DFT results

Ti14W4B4C17 (space group R-3m), (01-15) surface / r2SCAN / surface energy: 3.4 J/m²
LaIrPO (space group P4/nmm), (001) surface, slab: large / r2SCAN / hydrogen adsorption energy calculated with the r²SCAN functional: -1.00 eV / r2SCAN E_ad(CO): -1.61 eV / difference in adsorption energy (H minus CO) at the r2SCAN level: 0.61 eV